Calculated properties

According to transition-state theory on HSE06-D3(BJ)//r2SCAN+rVV10, the reaction O-H* + MoO2Cl2 → O-MoO2Cl* + HCl at a full inhibitor layer of ethanol (bound by EtOH + OH* → C2H5O* + H2O; 3.4 per nm²), less one molecule per cell, on amorphous SiO<sub>2</sub> with 4.1 OH/nm² (1.45 nm² supercell, gas pressure 10 Pa) (remark: not checked against measurements; one patch of a glass that a learned potential made; the slab has a lower form; with estimated vibrations) has an Arrhenius activation energy of the surface reaction starting from the adsorbed state at 400 °C of 0.74 eV, a log10(k/s⁻¹) from the adsorbed state at 400 °C of 7.7, a log10 of the rate constant of the reverse reaction in s⁻¹ at 400 °C of 8.5, a −k<sub>B</sub> d ln k<sub>des</sub>/d(1/T) of the gaseous product at 400 °C of 0.42 eV, a 400 °C desorption rate constant of the gaseous product, as log10(k/s⁻¹) of 12.0 and a base-10 logarithm of the reactive sticking coefficient, 400 °C of -4.3.
At the HSE06 on r2SCAN geometries level, an O atom (neighbours Ga at 1.87 Å (which has 4 O), Ga at 1.87 Å (4 O), Ga at 1.88 Å (3 O); 2.98 Å from the defect) at an O vacancy (charge +1; the missing O was bonded to 3 Ga; nearest metals Ga at 1.9 Å, Ga at 2.2 Å, Ga at 2.3 Å, Ga at 3.3 Å and Ga at 3.4 Å) in amorphous form of Ga<sub>2</sub>O<sub>3</sub> (remark: not checked against measurements; a learned potential made the glass; this form is never the stable one in HSE06) shows a ¹⁷O a<sub>iso</sub> of -77.0 MHz, a principal value of A(¹⁷O) with the smallest magnitude of -65.0 MHz, an intermediate-magnitude principal component of the oxygen-17 hyperfine interaction of -66.0 MHz and a principal ¹⁷O HFCC (largest in magnitude) of -99.0 MHz.
At the scalar-relativistic PBE0 level, an isolated neutral C–Ta atom pair (lowest state found, referenced to the free atoms) (remark: not checked against measurements; lacks spin-orbit coupling, which matters here) shows a potential energy of interaction with the atoms 1.4 Å apart of -1.510 eV and a potential energy of interaction with the atoms 1.5 Å apart of -3.785 eV.
At the PBEsol + Landauer transport level, interstitially dissolved carbon at the asymmetric 22° boundary between (10 -9 -1 7) and (5 -11 6 7) facing planes in hcp ruthenium (101 sites prescreened with a machine-learned potential, this one at rank 74 from the most stable, 0.84 solute atoms per square nanometre) (remark: the same calculation in r2SCAN missed its lab check on pure metals' clean boundaries) shows a segregation-induced change in GB specific resistance of 0.015 fΩ m², a specific resistance of 0.683 fΩ m², a mean probability of electron backscattering into the (10 -9 -1 7) grain for incidence from that grain of 51.3 %, a mean probability of electron backscattering into the (5 -11 6 7) grain for incidence from that grain of 52.5 % and a ballistic Landauer conductance per unit area of 0.7601 ×10¹⁵ S/m².
According to r2SCAN+rVV10, the reaction O-H* + O-Ta(NMe2)4* → (O)2Ta(NMe2)3* + HNMe2 (later ligand exchange; following O-H* + Ta(NMe2)5 → O-Ta(NMe2)4* + HNMe2; the grafted Ta is bonded to two O of the surface) on amorphous InGaZnO<sub>4</sub> with 6.9 OH/nm² (surface cell area 1.16 nm²) (remark: this method missed its lab check on barriers; a higher saddle may lie on the way; one patch of a glass that a learned potential made) has an activation energy barrier (E<sub>a</sub>) of 0.96 eV, a barrier for the back reaction of the adsorbed products of 0.35 eV and a ΔE‡_overall, largest rise from any state to a subsequent one, desorption step included of 1.59 eV.
According to r2SCAN+rVV10, MeOH adsorbed on Si(111), with one CH3 on each top Si atom (molecular adsorbate, areal density 0.87 nm⁻²) has a nearest nonbonded approach of adsorbate O to surface H of 2.62 Å, a largest change in C-O bond length on adsorption of 0.001 Å, a largest change in C-H bond length on adsorption of 0.001 Å and a largest change in O-H bond length on adsorption of 0.001 Å.
According to ωB97M-V//ωB97X-D3(BJ), the unimolecular decomposition WO<sub>2</sub>(NH<sub>2</sub>)<sub>2</sub>⁻ → NH<sub>2</sub> + WO<sub>2</sub>(NH<sub>2</sub>)⁻ in vacuum (remark: not checked against measurements) has an energy of dissociation at 0 K of 3.13 eV.
According to transition-state theory on RPBE with r2SCAN+rVV10's prefactor, a single W adatom on W(110) with Si in a quarter of its top layer (remark: not checked against measurements; the added element's arrangement is assumed; the prefactor is assumed, and may be tenfold off) has a rate per path of the adatom exchange mechanism with a surface-layer atom at 25 °C of 11000 s⁻¹, a rate per path of the adatom exchange mechanism with a surface-layer atom at 100 °C of 580000 s⁻¹, a rate per path of the adatom exchange mechanism with a surface-layer atom at 250 °C of 5.1e+07 s⁻¹ and a rate per path of the adatom exchange mechanism with a surface-layer atom at 400 °C of 6.1e+08 s⁻¹.
According to r2SCAN+rVV10 on rescaled rev-vdW-DF2 geometries, C in place of one Nb atom 4.1 Å below the Si-terminated NbSi2(10-12) surface (C relaxes off the site) (remark: the same calculation in rev-vdW-DF2 missed its lab check on pure metals) has an E<sub>sub</sub> (C from CH<sub>4</sub>(g) − 2 H<sub>2</sub>(g), Nb to Nb(s)) of 7.41 eV.
At the rev-vdW-DF2//r2SCAN+rVV10 level, the reaction MoCl5 → MoCl4* + Cl* at a full inhibitor layer of bis(dimethylamino)dimethylsilane (bound by SiMe2(NMe2)2 + H* → SiC4H12N* + C2H7N; 2.0 per nm²) on amorphous TiO<sub>2</sub> with 4.1 OH/nm² (1.46 nm² surface unit cell) (remark: not checked against measurements; in the adsorbed product the ligand only bridges to the surface; one patch of a glass that a learned potential made) shows a ΔE, separated reactants → adsorbed products of -0.54 eV.
At the rev-vdW-DF2//r2SCAN+rVV10 level, tetrakis(dimethylamido)hafnium adsorbed on a full inhibitor layer of butylphosphonic acid (bound by BuPO3H2 + OH* → PC4H10O3* + H2O; 4.7 per nm²) on amorphous Ta<sub>2</sub>O<sub>5</sub> with 4.7 OH/nm² (1.27 nm² surface unit cell) (remark: not checked against measurements; one patch of a glass that a learned potential made; the slab has a lower form) shows a molecular ΔE<sub>ads</sub> (negative for binding) of -0.63 eV.
At the optB88-vdW//rev-vdW-DF2 level, the (130) facet of scandium monosilicide (ScSi) in Cmcm (outer planes as cut: Sc/Si/Si/Sc at depths of 0.0/0.4/1.7/2.1 Å, axes: 4.0 × 9.9 × 3.7 Å) (remark: not checked against measurements) shows a vacuum work function of 3.46 eV.